Computed values

According to DFT (r2SCAN), InAu3O2 (Pmma) has a mass density of 10.59 g/cm3 and an average distance from each atom to its closest neighbor of 2.095 angstrom.

At the DFT (PBEsol) level, Ti2Ru4IrAl3 (P4mm) shows an average DOS within approximately ±0.2 eV of the Fermi level of 0.480 states/eV per atom.